- a-Si2N2O with NH2, OH and NH surface densities of 1.7, 3.4 and 3.4 nm⁻², reaction GeH4 → GeH3* + H* (with the H going to the surface's N or O, opening one of the surface's Si-N bonds), surface cell area 1.18 nm², p = 10 Pa: transition-state theory on r²SCAN+rVV10 (remark: this method missed its lab check on sticking probabilities; an unconfirmed saddle; its edge-sharing tetrahedra may be unusually reactive; one patch of a glass that a learned potential made; the slab has a lower form; with estimated vibrations) log₁₀ of the Arrhenius prefactor for the surface reaction starting from the adsorbed state, in s⁻¹, at 250 °C 11.1, log10 of the rate constant from the adsorbed state in s⁻¹ at 250 °C -5.5
- dication [Fe(NH3)3(H2O)3]²⁺ in water, six-coordinate octahedral, quintet spin state: B3LYP-D4/C-PCM with no outer waters O–H bond length for the most positively charged H 0.971 Å, ZPE correction 486.0 kJ/mol, coordination number of iron 6
- interstitial O atom at the Ru(0001)/CoSi2(111) coincidence interface with Si termination on the CoSi2 side, solute coverage 1 atom per 0.86 nm², 7:13 coincidence cell, 5.2° rotation, Ru strained 2% and 2%: GGA-PBEsol (remark: the same calculation in r2SCAN missed its lab check; an idealized interface, with no sites tried inside the Ru; the conductor would break within itself first) effect of solute on work of separation, per solute atom, Rice-Wang (positive = cohesion-enhancing, negative = embrittling), Ru-side fracture surface carrying the solute -1.54 eV
- β-AlLi, J ⟂ [110] within the (001) surface plane, single crystal, Fuchs-Sondheimer-type diffuse surfaces with p = 0: r²SCAN + a Boltzmann size-effect model (remark: not checked against measurements; its bulk resistivity comes from a calculation that missed its lab check) film resistivity ρ at t = 5 nm, T = 295 K 80.1 micro-ohm cm, film resistivity ρ at t = 10 nm, T = 295 K 61.4 micro-ohm cm, film resistivity ρ at t = 20 nm, T = 295 K 50.4 micro-ohm cm
- perovskite-phase SrHfO3 with 1 hafnium substituted for strontium and 1 strontium vacancy for every 8 formula units, lowest arrangement found, stress-free, space group Pmm2, pseudocubic axes a ≤ b ≤ c, single domain at 0 K and fixed strain: r²SCAN+rVV10 with PBEsol's Born charges and ε∞ (remark: not checked against measurements) large-signal permittivity along a over ±1 MV/cm 30.0, dielectric polarisation induced along a by a 1 MV cm⁻¹ field 2.57 μC/cm2, energy stored per unit volume at 1 MV/cm in the a direction 1.28 J/cm³
- reaction Si3H8* + I* → SiH3SiH2SiH2* + HI* on Sc/Si-terminated ScSi(010) (axes c < a < b): harmonic transition-state theory on r²SCAN+rVV10//rev-vdW-DF2 (remark: the same calculation in rev-vdW-DF2 missed its lab check on barriers; the program warned about an electronic state; only an estimate, as no saddle converged) common logarithm of the rate constant of the forward reaction in s⁻¹ per site, at 200 °C and unit coverages -15.9, common logarithm of the rate constant of the forward reaction in s⁻¹ per site, at 300 °C and unit coverages -10.7, common logarithm of the rate constant of the forward reaction in s⁻¹ per site, at 400 °C and unit coverages -7.1, base-10 logarithm of the per-site reverse rate constant in s⁻¹ at 300 °C and unit coverages 8.3
- monolayer MoS2, after adsorbing 0.7 O per nm², 1.40 nm² cell: r²SCAN+rVV10 mean Bader charge of added O bonded to 1 S -1.22 e, mean O-S bond length for added O bonded to 1 S 1.472 Å
- AlPd (P2_13), off-center N on the Pd site: RPBE + defect scattering theory (remark: not checked against measurements; a host atom left its site as it relaxed) dilute-limit defect resistivity per at.% 58.1 μΩ cm per at.%
- gas-phase reaction Ti(tBu)4 → Ti(tBu)3 + tBu: a collision-limit estimate on r²SCAN-D4//PBE0-D3(BJ) (remark: not checked against measurements) common logarithm of an upper bound on the high-pressure-limit rate constant in s⁻¹ at 200 °C 1.7, common logarithm of an upper bound on the high-pressure-limit rate constant in s⁻¹ at 300 °C 5.1, common logarithm of an upper bound on the high-pressure-limit rate constant in s⁻¹ at 400 °C 7.5
- monoclinic ZrO2 (P2_1/c), nitrogen-for-oxygen substitution (N_O), charge 0, spin 1/2, on the O site with 3 Zr at a mean 2.09 Å, about C1 symmetry, nucleus: Zr with 6 O at 2.04 to 2.27 Å and 1 N at 2.20 Å, 2.2 Å from the atom with the most spin: DD-PBE0 on HSE06 geometries (remark: this charge is never the stable one; the isotropic part lacks core polarization) Zr-91 spin-dipolar hyperfine constant A_dip (A∥ = A_iso + 2A_dip) 0.54 MHz
- bare NiSi(010), in the setting Pnma, whose b is the shortest axis, Xe atom (bonded to Ni of the surface) of reacted XeF2 (split into Xe (on Ni) and 2 × F (on Si)), coverage 0.89 per nm²: PBEsol ΔSCF on r²SCAN+rVV10 geometries (remark: its lab check passed, but had no case like this; the thin slab distorts; the surface is metastable, as it has a lower form; other products may be lower) Xe 3d5/2 core-level binding energy relative to EF (calibrated against one experimental peak) 670.12 eV
- monoclinic ZrO2, space group P21/c, doped with aluminum (6.25% of cation sites) and containing 1.56% compensating oxygen vacancies, σ = 0, single SQS configuration, Zr30Al2O63: LDA average low-frequency dielectric constant at constant strain 18.9, lowest eigenvalue of the clamped static dielectric tensor 15.9, second-largest principal static permittivity at constant strain 19.5, maximum principal static dielectric constant, strain-clamped 21.3
- the reactant complex of the gas-phase ligand exchange MoO2F2 + Al(CH3)2Cl → MoO2ClF + Al(CH3)2F, singlet: r²SCAN-D4//ωB97X-D3(BJ) (remark: not checked against measurements) ΔH_298 with respect to the isolated reactants -99.7 kJ/mol
- NiCl on Al/Ni-terminated NiAl(110) with 7.5 preadsorbed AlCl per nm², A = 0.94 nm²: rev-vdW-DF2 (remark: the layer rearranges into a higher form than its reference, and a lower one may exist) net Bader charge of the adsorbate -1.55 e, ΔΦ_ads 0.55 eV, highest harmonic wavenumber of the adsorbate 323 1/cm
- clean RuAl(110), surface Ru atom (bonded to 6 Al and 4 Ru, and to N of the adsorbate; 0.2 Å above the adsorbate-free surface's top heavy atom) beside intact adsorbed HNMe2, at a coverage of 1.00/nm²: RPBE ΔSCF on r²SCAN+rVV10 geometries (remark: its lab check passed, but had no case like this; its calibration, in a metal, may not carry over) Ru 3d5/2 core-level binding energy relative to EF (calibrated against one experimental peak) 278.91 eV
- Lu-doped wurtzite AlN with Lu on 16.7% of cation sites, (0001) film biaxially strained by 0%, one Al40Lu8N48 SQS, P reversal in 48 f.u., lowest path found, path unconstrained: LDA (remark: not checked against measurements) energy barrier for polarization reversal 78.9 meV per formula unit
- Na + Ti system (two neutral atoms in free space), lowest-energy spin-unrestricted solution found: scalar-relativistic r²SCAN ⟨S²⟩ at 0.125 Å 3.75, ⟨S²⟩ at 0.15 Å 3.75, ⟨S²⟩ at 0.2 Å 0.75, ⟨S²⟩ at 0.25 Å 0.75, ⟨S²⟩ at 0.3 Å 0.76, ⟨S²⟩ at 0.35 Å 0.76
- theta-CuAl2 (I4/mcm), vanadium (V, which isn't a vacancy) on Cu's site: GGA-PBEsol (remark: not checked against measurements) relaxation volume 5.1 Å³, on-site magnetic moment of the solute 0.0 Bohr magnetons, defect-induced magnetic moment change ΔM 0.0 Bohr magnetons, biaxial strain coefficient of the formation energy, (001) plane, tensile strain positive -64 meV/%, ∂E_form/∂ε for [100] uniaxial loading with free lateral relaxation, tensile strain positive -21 meV/%
- gas-phase reaction GeMe4 + HF → GeMe3F + CH4: transition-state theory on r²SCAN-D4//PBE0-D3(BJ) (remark: not checked against measurements; the barrier from the reactants' complex may be much higher) log10(k_obs/s⁻¹) under pseudo-first-order conditions, 100 Pa co-reactant, 200 °C -10.4, log10(k_obs/s⁻¹) under pseudo-first-order conditions, 100 Pa co-reactant, 300 °C -8.0, log10(k_obs/s⁻¹) under pseudo-first-order conditions, 100 Pa co-reactant, 400 °C -6.3
- the first transition state in the aqueous cleavage of the Si-O bond of Si(OCH3)2(CH2CH2CH3)-OCH3 by acid hydrolysis with H3O⁺, 3 further explicit waters, etchant at 1 mol/L, associative path; at this point: Si-O forms: ωB97M-V/SMD//B3LYP-D4 Wiberg index of the scissile Si–O bond to the leaving group 0.47, IAO partial charge of the central Si 1.76 e, q_IAO(leaving O) -0.56 e, Wiberg bond index of the forming Si–O bond 0.19
- the gas-phase dissociative ionization e⁻ + Ni(C2H4)(CO)3 → Ni(CO)3 + C2H4⁺ + 2 e⁻: PBE0-D3(BJ)//ωB97X-D3(BJ) (remark: not checked against measurements) thermochemical threshold at 0 K 10.91 eV
- the reaction CH3CH(CH2)CH2* → CH3C(CH2)CH2* + H* on Al/Ir-terminated IrAl(110): harmonic transition-state theory on RPBE//rev-vdW-DF2 log10 k_fwd (s⁻¹) at 200 °C 3.6, log10 k_fwd (s⁻¹) at 300 °C 5.1, log10 k_fwd (s⁻¹) at 400 °C 6.1, base-10 logarithm of the per-site reverse rate constant in s⁻¹ at 300 °C and unit coverages 0.1
- 4H-SiC (P6_3mc), cobalt interstitial (Co_i), 4H polytype, charge 0, spin 1/2, about Cs symmetry, nucleus: C with 4 Si at 1.82 to 1.99 Å and 1 Co at 1.98 Å, 1.98 Å from the atom with the most spin, mean of 2 alike: HSE06 (remark: this charge is never the stable one) carbon-13 contact hyperfine coupling 2.74 MHz, dipolar ¹³C hyperfine coupling constant T (A∥ = a_iso + 2T) 5.38 MHz, spin-up minus spin-down electron count in the atom's Voronoi cell 0.055 electrons, s contribution to the site's PAW-sphere spin magnetisation 0.002 electrons, Np↑ − Np↓ in the atom's PAW sphere 0.030 electrons
- L10 TiAl(111) with one adsorbed Cl atom per cell, 111 Å² surface supercell: r²SCAN (remark: not checked against measurements) fraction of reflected electrons with conserved in-plane wavevector 0.72, electron band-switching probability on reflection 0.04